First-principles data

Calculations on Pd migration by the vacancy mechanism in Ti2AlC (P63/mmc) (on Al's site, paired with a vacancy of Al) with r2SCAN meta-GGA yield a magnetic moment of Pd at the transition state of 0.08 μ_B, a transition-state relaxation volume of 1.1 Å^3, a shortest Pd-Al interatomic distance at the saddle point of 2.54 angstrom and a shortest Pd-Ti interatomic distance at the saddle point of 2.75 angstrom.